Calculations on tetragonal VCoB2 in I-4m2 (at the lattice parameters of MnCoB2) with LDA yield a density of states within about 0.2 eV of the Fermi level of 0.458 states/eV per atom.